crystal & space group & method & m$_e$* [m0] \\
\hline
I$_3$RhTe$_6$ & R$\bar{3}$c & r2SCAN+rVV10 & 0.32 \\
CrPSe3 & P-1 & r2SCAN+rVV10 & 1.20 \\
B$_6$Ge$_2$O$_{16}$Sr$_3$ & P$\bar{1}$ & r²SCAN & 0.64 \\
Al$_2$BaP$_2$ & P2$_1$/c & r²SCAN & 0.73 \\
H$_6$K$_2$O$_6$Po & R$\bar{3}$ & r²SCAN & 0.76 \\
C20H10O2 & C2/c & r2SCAN+rVV10 & 10.00 \\
C8H8Cu2N8 & P21/c & r2SCAN+rVV10 & 2.00 \\
AcBaN$_4$Np & I4mm & r²SCAN & 28.00 \\